Calculated properties

amorphous InGaZnO4, O atom (bonded to 3 In; 2.67 Å from the defect) at an O vacancy holding one H (charge +1; as H on metal; the missing O was bonded to 1 In, 1 Ga and 2 Zn; nearest metals Ga at 2.0 Å, Zn at 2.2 Å, Zn at 2.4 Å, In at 3.0 Å and Ga at 3.1 Å) by r2SCAN (remark: such values missed their lab check; a learned potential made the glass) -> ¹⁷O quadrupolar coupling constant C_Q 4.87 MHz, quadrupolar asymmetry parameter ηQ 0.53